Simulation summary

With r2SCAN+SOC, we obtain for In4GaAl3Sb8 [R3m, No. 160] a computed gap between filled and empty levels of 0.144 eV.

Calculations on AlGeTe3 [P-31m, No. 162] with HSE06+D3 yield a lattice constant a of 6.900 Å, a lattice constant c of 7.295 Å, a density of 5.327 g/cm³, a mean distance to the nearest neighbour of 2.584 Å and a mean spacing of the layers of 7.295 Å.

Calculations on La2Co4SiGeN2 [Amm2, No. 38] with MACE-MPA-0 (machine-learned potential) yield a transverse speed of sound in a polycrystal of 2.822 km/s and an elastic Debye temperature of 389.4 K.

With r²SCAN, we obtain for MgRh2Zn2 [P4/mbm, No. 127] a formation energy of -0.42 eV per atom.

Calculations on LaLuO3 [P63/mmc] with GGA-PBEsol yield a formation energy of -3.55 eV per atom.

With r2SCAN+SOC, we obtain for the (100) surface of LaSeCl [Pnma] (11.3 Å film) an ionization energy of 5.92 eV.

With PET-OMAD-S (machine-learned potential), we obtain for the point defect V_Ir^0 (site 3 of 3) in Ca2Ir4ZnGe3 [P-4m2, No. 115] (30-site supercell, all Δμ = 0 relative to the elemental phases) a formation energy of 0.65 eV.

Calculations on Ba3Mg2Zn [P4/mmm] with MACE-MPA-0 (machine-learned potential) yield a formation energy of -0.09 eV per atom.

Calculations on the point defect V_Zn^0 (next to 2 S and 2 Se) in Cd2ZnSSe2 [Pm, No. 6] (48-site supercell, all Δμ = 0 relative to the elemental phases) with PET-OMat-S+D3(BJ) (machine-learned potential) yield a formation energy of 2.61 eV.

Calculations on Y4AgZn [P4/mmm, No. 123] with GGA-PBEsol yield a bulk modulus of 55 GPa.

With r²SCAN, we obtain for a nanosheet of GeP [R3m, No. 160] (4 monolayers) (remark: doubtful) an electron affinity of 4.57 eV.

With HSE, we obtain for a (1 0 0) slab of Ba4Sr4Ca5 [I4/m, No. 87] (14.8 Å thick layer) a work function of 2.38 eV.

Calculations on the point defect Re_Ni in ZrNi2Si2 [I4/mmm, No. 139] (sublattice concentration 1/10) with HSE yield a substitution energy of 1.21 eV.

Calculations on Al substituting for Bi in zircon-type BiVO4 (1 in 6) with HSE yield a lattice constant c of 6.312 Å and a change in volume per atom of 3.301 %.

Calculations on a (1 0 1) slab of Ti5In4Al [P4/mmm, No. 123] (5.8 Å thick layer) with HSEsol (remark: doubtful: it includes the strain energy of another functional's geometry) yield a surface energy of 1.93 J/m².

With r²SCAN, we obtain for the point defect Ta_Mg (site 1 of 2) in Mg2SiO4 [P-3m1, No. 164] (sublattice concentration 1/8) a net spin moment of the cell of 3 μB.

With GGA-PBEsol, we obtain for SrCaSi2N2 [P21/m, No. 11] a mean distance from Si to its nearest neighbour of 1.712 Å.

Calculations on a (1 1 0) slab of Y5Ag [P4/mmm, No. 123] (7.5 Å thick layer) with MS-PBEl yield a work function of 2.76 eV.

Calculations on Sc4SbS4 [C2/m, No. 12] with HSE yield a computed band gap of 0.00 eV.

With r²SCAN, we obtain for the point defect V_Au^0 (site 4 of 4) in Au4In3Sb3 [P3m1, No. 156] (30-atom simulation cell) a mean outward shift of the defect site's first shell of neighbours of -0.159 Å and a largest shift of a host atom of 0.315 Å.

Calculations on a (11-20) slab of MnFe [P-6m2, No. 187] (7.3 Å thick layer) with GGA-PBEsol (remark: doubtful) yield a magnetic moment of 0.63 μB per atom.

With PBEsol+D3(BJ), we obtain for the point defect V_Au^0 in RbK3Au2Sb2 [Pm, No. 6] (32-site supercell, all Δμ = 0 relative to the elemental phases) (remark: doubtful: it includes the strain energy of another functional's geometry) a formation energy of 0.99 eV.

Calculations on a nanosheet of BiSb2Te4 [R-3m, No. 166] (1-layer) with HSE03 yield a work function of 4.27 eV.

Calculations on Cd2SeTe [P3m1, No. 156] with GGA-PBEsol yield a computed gap between filled and empty levels of 0.153 eV.